When the band of the rock of SiH3 bonded to Ge (2 modes per cell) at the reacting site after the step SiH4(g) → SiH3* + H* (at neighbouring atoms of two dimers in one row (bare Ge and bare Ge)) on clean Si(001)-2×1 (2.4 nm² cell) is calculated with GGA-PBEsol (remark: the product may have lower forms), the intensity-weighted band centre (harmonic) is 480 cm-1.